Calculated properties

alpha-silver gallate (space group R-3m), -3% isotropic strain within the (0001) plane / PET-OMAD-S (machine-learned potential) / ΔE vs. the undeformed cell 21.27 meV atom⁻¹ / average in-plane normal stress (+ tensile, − compressive) -10.14 GPa
BeZnTe<sub>2</sub> (space group P-4m2), +1.5% uniaxial deformation along [001], cell otherwise fixed / r²SCAN / ΔE vs. the undeformed cell 1.441 meV atom⁻¹ / tension-positive uniaxial stress 1.238 GPa
Bi<sub>2</sub>GeO<sub>5</sub> (space group Cmc2<sub>1</sub>), (100) biaxial strain, ε<sub>∥</sub> = +1.5%, ε<sub>⊥</sub> = 0 / GGA-PBEsol / ΔE vs. the undeformed cell 2.876 meV atom⁻¹ / average in-plane normal stress (+ tensile, − compressive) 2.035 GPa
RbSc2Cl7 (space group Cmmm), -3% biaxial strain in the (001) plane / r²SCAN / ΔE vs. the undeformed cell 16.57 meV atom⁻¹ / average in-plane normal stress (+ tensile, − compressive) -3.585 GPa
Ca<sub>2</sub>Rh<sub>3</sub>Ni (space group R-3m), +2% uniaxial deformation along [1-100], cell otherwise fixed / PET-OMat-S (machine-learned potential) / ΔE vs. the undeformed cell 4.066 meV atom⁻¹ / tension-positive uniaxial stress 3.691 GPa
Ag<sub>4</sub>Au<sub>2</sub>TaNbS<sub>8</sub> (space group P-4m2), -2% isotropic strain within the (001) plane / r²SCAN / ΔE vs. the undeformed cell 4.307 meV atom⁻¹ / average in-plane normal stress (+ tensile, − compressive) -1.322 GPa
Cu2ZnI4 (space group I-42m), +2% uniaxial strain along [100] / GFN1-xTB (tight binding) / ΔE vs. the undeformed cell 0.777 meV atom⁻¹ / tension-positive uniaxial stress 0.383 GPa
zirconium orthogermanate (ZrGeO<sub>4</sub>) (space group I4<sub>1</sub>/a), (100) biaxial strain, ε<sub>∥</sub> = +1.6%, ε<sub>⊥</sub> = 0 / GGA-PBEsol / ΔE vs. the undeformed cell 7.925 meV atom⁻¹ / average in-plane normal stress (+ tensile, − compressive) 7.324 GPa